Calculated properties

r2SCAN-D4//ωB97X-D3(BJ) predicts that the gas-phase dissociative electron attachment e⁻ + Rh(CO)2 → Rh(CO)⁻ + CO (remark: not checked against measurements) has a thermochemical threshold energy at 0 K of 0.51 eV.

B2GP-PLYP-D3(BJ)//ωB97X-D3(BJ) predicts that the gas-phase dissociative ionization e⁻ + GeH2(OMe) → GeH2 + OCH3⁺ (rearranged) + 2 e⁻ (remark: not checked against measurements) has a thermochemical threshold energy at 0 K of 9.88 eV.